Simulation summary

Task: estimate the the learned potential PET-MAD, at its own relaxed structure and not DFT's result for BaAuInO4 in P212121.
Answer: volume V after geometry optimisation with a machine-learned force field 15.97 Å³ per atom, E_f (MLIP energies, MLIP-relaxed geometries) -1.576 eV atom⁻¹ and formation energy with respect to competing phases, with relaxations and energies from the same ML interatomic potential 125 meV/atom

Task: estimate the r²SCAN+rVV10 result for CrTa19Nb4S16 in Pm.
Answer: bulk modulus K 131 GPa

Q: What does r2SCAN give for TiGeO3 in R-3?
A: The magnetic moment is 0.00 Bohr magnetons per atom.

Q: What does r²SCAN+rVV10 give for rhombohedral CdSn2As2 in R-3m?
A: The atomic volume is 24.7 Å³ per atom.

Task: estimate the r²SCAN+rVV10 result for cubic LiAuIn2 in Fm-3m.
Answer: ΔEf -0.30 eV atom⁻¹

Task: estimate the r²SCAN+rVV10 result for triclinic Cu2Sn2O5 in P1 (remark: the magnetic order is undecided).
Answer: maximum local moment m_max 0.55 Bohr magnetons, μ0M 0.01 T, absolute value of the spin polarization at EF 47 % and energy by which FM order is favored over the best competing order 0.0 meV per magnetic atom

Q: What does r²SCAN+rVV10 give for the (011) surface of Ag2SeO3 in P21/c?
A: The VBM depth below vacuum is 5.41 eV.

Q: What does r2SCAN give for tetragonal AuTl2 in P4/nmm (non-spin-polarized)?
A: The theoretical density is 13.01 g/cc, the cohesion energy is 2.52 eV atom⁻¹ and the D(EF) is 0.414 per eV per atom.

Task: estimate the r²SCAN+rVV10 result for tetragonal Pb5Ti6SnO18 in P4mm.
Answer: calculated band-gap energy 1.26 eV

Q: What does r2SCAN give for triclinic Ti2CrSn4 in P-1?
A: The atomic volume is 21.4 Å³ per atom.

Task: estimate the r2SCAN result for monoclinic Sc2CrMoN5 in P21/m.
Answer: atomic volume 11.6 Å³ per atom

Task: estimate the DD-r²SCANH with spin-orbit coupling result for tetragonal GeS2 in I-42d.
Answer: calculated band-gap energy 3.49 eV
In experiments on GeS2 (amorphous), the optical gap is 3.2 eV (298 K, approximate).

Task: estimate the r²SCAN+rVV10 result for monoclinic TlInO2(OH)2 in Pm.
Answer: atomic volume 10.5 Å³ per atom

Q: What does r2SCAN give for TlNbF6 in Fm-3m?
A: The atomic volume is 26.1 Å³ per atom.

Task: estimate the r2SCAN result for orthorhombic Mg3B2N4 in Ibam.
Answer: ΔEf -1.08 eV atom⁻¹

Q: What does r²SCAN+rVV10 give for monoclinic Mg2(SO4)S in C2/m?
A: The magnetic moment is 0.00 Bohr magnetons per atom.

Q: What does the RPA on the bulk modulus (on r²SCAN's orbitals) give for orthorhombic Sr2HfS4 in Pbam?
A: The B_RPA is 62 GPa.

Q: What does HSE06 with spin-orbit coupling give for orthorhombic PbSnSe3 in Pnma?
A: The calculated band-gap energy is 1.01 eV.

Task: estimate the r²SCAN+U result for MgMoO4 in P-421m (no spin).
Answer: ΔEf -2.33 eV atom⁻¹
Experiment gives MgMoO4 (monoclinic, C2/m) a formation enthalpy of -2.419 eV/atom (298 K).

Task: estimate the r2SCAN result for a (20-21) slab of trigonal ZnGa2S4 in P-3m1.
Answer: VBM depth below vacuum 5.92 eV

Task: estimate the r²SCAN+U+rVV10 result for orthorhombic FeSbO4 in Cmmm.
Answer: theoretical density 6.06 g/cc
Measurements on FeSbO4 (rutile, P42/mnm) find a density of 6 g/cm³ (powder).

Task: estimate the r²SCAN+rVV10 result for triclinic MgSO3·5H2O in P1.
Answer: theoretical density 1.99 g/cc, energy above the convex hull of competing phases 30 meV/atom and cohesion energy 3.88 eV atom⁻¹

Task: estimate the HSE06 result for SrCdHf2O6 in Cmcm.
Answer: calculated band-gap energy 4.71 eV

Task: estimate the r²SCAN+rVV10 result for Zr2SnSe5 in Cm.
Answer: atomic volume 27.3 Å³ per atom